First-principles data

r2SCAN on HSE06 geometries run on monoclinic hafnia (P2_1/c), (Ca_Hf–C_O) defect complex, charge -1, spin 1/2, on the O site with 3 Hf at a mean 2.08 Å, about C1 symmetry, nucleus: Ca with 6 O at 2.20 to 2.41 Å, part of the defect, 2.93 Å from the atom with the most spin finished: ⁴³Ca nuclear quadrupole coupling constant = -3.93 MHz, Voronoi spin population of the atom = -0.001 electrons
PBEsol on HSE06 geometries run on wurtzite GaN (P63mc), Ca on Ga's site next to Zn on Ga's site, charge -1, spin 1/2, about Cs symmetry, nucleus: Ca with 4 N at 2.21 to 2.26 Å, part of the defect, 2.23 Å from the atom with the most spin finished: ⁴³Ca nuclear quadrupole coupling constant = -1.49 MHz, Voronoi spin population of the atom = 0.035 electrons
r2SCAN on HSE06 geometries run on alpha-aluminum oxide (R-3c), (Si_Al–Ca_Al) defect complex, charge +2, spin 1, about C1 symmetry, nucleus: Ca with 6 O at 2.07 to 2.35 Å, part of the defect, 4.13 Å from the atom with the most spin finished: ⁴³Ca nuclear quadrupole coupling constant = 3.98 MHz, Voronoi spin population of the atom = 0.029 electrons
PBEsol on HSE06 geometries run on 2H-aluminum nitride, (Ca_Al–Ca_Al) defect complex, charge +1, spin 3/2, about C1 symmetry, nucleus: Ca with 5 N at 2.17 to 2.89 Å, part of the defect, 2.22 Å from the atom with the most spin (remark: the ground state is unsure) finished: ⁴³Ca nuclear quadrupole coupling constant = -2.37 MHz, Voronoi spin population of the atom = 0.079 electrons
PBEsol on HSE06 geometries run on β-gallium(III) oxide, (Ca_Ga–C_O) defect complex, charge 0, spin 1/2, on the O site with 3 Ga at a mean 1.91 Å and the Ga site with 6 O at a mean 2.00 Å, about C1 symmetry, nucleus: Ca with 5 O at 2.16 to 2.34 Å and 1 C at 2.58 Å, part of the defect, 2.58 Å from the atom with the most spin finished: ⁴³Ca nuclear quadrupole coupling constant = -5.28 MHz, Voronoi spin population of the atom = 0.042 electrons